DFT results

Ge(100)-(2×1):H with one H per dimer atom, reaction Ge-H* + MoOCl4 → Ge-(MoOCl4·H)*, 1.28 nm² slab cell, gas phase at 10 Pa
functional: transition-state theory on HSE06-D3(BJ)//r²SCAN+rVV10
remark: r2SCAN+rVV10 missed its lab check on sticking probabilities; a higher saddle may lie on the way; an electron probably moves on adsorption; its electronic state is in doubt; the product can fall back, so it assumes a further step that takes 1 s; with estimated vibrations
log10 of the net rate per site in s⁻¹, ignoring competing reactions (150 °C): -9.2
log10 of the net rate per site in s⁻¹, ignoring competing reactions (250 °C): -9.2
log10 of the net rate per site in s⁻¹, ignoring competing reactions (350 °C): -9.9
log10 of the net rate per site in s⁻¹, ignoring competing reactions (450 °C): -10.3

model ruthenium native oxide, disordered RuO2 on Ru(0001), OH density 3.8 per nm², MoCl5 adsorbed on a full inhibitor layer of butanethiol (bound by BuSH + OH* → C4H9S* + H2O; 3.8 per nm²), less one molecule per cell,, 1.57 nm² slab cell, gas phase at 10 Pa
functional: transition-state theory on rev-vdW-DF2//r²SCAN+rVV10
remark: not checked against measurements; it binds more strongly between the inhibitors; its electronic state is in doubt; one patch of a glass that a learned potential made; rates may be too high at low temperature; the adsorbed precursor is ionized, so this holds only at about one per cell; the reference layer relaxed to a lower form; with estimated vibrations
log10 of the equilibrium fractional coverage by the intact molecule, ignoring reactions (400 °C): -6.4

bare Cu(111), HfCl4 adsorbed on a full inhibitor layer of pyridine (bound by pyridine → C5H4N* + ½ H2; 4.7 per nm²), less one molecule per cell,, 1.48 nm² cell
functional: transition-state theory on optB88-vdW//r²SCAN+rVV10
remark: not checked against measurements; it binds more strongly between the inhibitors; rates may be too high at low temperature; with estimated vibrations
log10 of the rate constant of molecular desorption in s⁻¹ (150 °C): 7.7
log10 of the rate constant of molecular desorption in s⁻¹ (250 °C): 9.4
log10 of the rate constant of molecular desorption in s⁻¹ (350 °C): 10.6

clean Ru(0001), reaction Ru(acac)2(CO)2 → Ru(acac)2(CO)* + CO* (Ru(acac)2(CO)2 = bis(acetylacetonato)dicarbonylruthenium) at a full inhibitor layer of acetic acid (bound by AcOH → C2H3O2* + ½ H2; 7.6 per nm²), less one molecule per cell,, in-plane cell area 1.57 nm²
functional: r²SCAN+rVV10
remark: not checked against measurements; the inhibitors move aside, over an unknown barrier
reaction energy (from the separated reactants to the adsorbed products): 0.71 eV

OH-terminated amorphous HfO2 (6.7 OH nm⁻²), reaction C6H9* + H2O → BuCCH + OH* at a full inhibitor layer of 1-hexyne (bound by BuCCH + OH* → C6H9* + H2O; 5.0 per nm²), in-plane cell area 1.19 nm²
functional: optB88-vdW//r²SCAN+rVV10
remark: r2SCAN+rVV10 missed its lab check on layers' densities and losses; one patch of a glass that a learned potential made; other bonds change too; the reference surface relaxed to a lower form
activation barrier (from the adsorbed state): 0.75 eV
transition-state energy (relative to the separated reactants): -0.15 eV
reaction energy (from the separated reactants to the adsorbed products): -1.04 eV
reaction energy (from the separated reactants to the separated products): -0.51 eV
desorption energy of the gaseous product: 0.53 eV

SiOCH model surface of methylated a-SiO2 (2.8 Si-CH3/nm², 1.4 OH/nm²), reaction O-[C3H9Si]* + AlHMe2 → O-AlHMe* + [C3H9Si]Me (AlHMe2 = hydridodimethylaluminium) at a full inhibitor layer of (dimethylamino)trimethylsilane (bound by SiMe3(NMe2) + H* → SiC3H9* + C2H7N; 0.7 per nm²), in-plane cell area 1.45 nm²
functional: r²SCAN+rVV10
remark: not checked against measurements; one patch of a glass that a learned potential made; the slab may have a lower form
transition-state energy (relative to the separated reactants): 0.43 eV
activation barrier (from the adsorbed state): 1.32 eV
reaction energy (from the separated reactants to the adsorbed products): -0.79 eV
reaction energy (from the separated reactants to the separated products): -0.38 eV

clean TiN(100), reaction [C4H9S]* + WF6 → F* + [C4H9S]WF5 at a full inhibitor layer of butanethiol (bound by BuSH → C4H9S* + ½ H2; 5.6 per nm²), less one molecule per cell,, 1.78 nm² slab cell, gas phase at 10 Pa
functional: transition-state theory on r²SCAN+rVV10
remark: not checked against measurements; from a constrained structure, not a true saddle; other bonds change too; the reference layer relaxed to a lower form; the top may be a constrained point on the way into the layer; with estimated vibrations
log10 of the net rate per site in s⁻¹, ignoring competing reactions (250 °C): -1.9
log10 of the net rate per site in s⁻¹, ignoring competing reactions (400 °C): -1.7
log10 of the net rate per site in s⁻¹, ignoring competing reactions (550 °C): -1.5

hydroxylated rutile SnO2(110) with terminal and bridging OH at 4.7 and 4.7 per nm² respectively, reaction O-H* + HfCl4 → O-HfCl3* + HCl, in-plane cell area 1.29 nm²
functional: rev-vdW-DF2//r²SCAN+rVV10
remark: r2SCAN+rVV10 missed its lab check on barriers; sensitive to the slab's thickness
activation barrier (from the adsorbed state): 0.74 eV
transition-state energy (relative to the separated reactants): -0.68 eV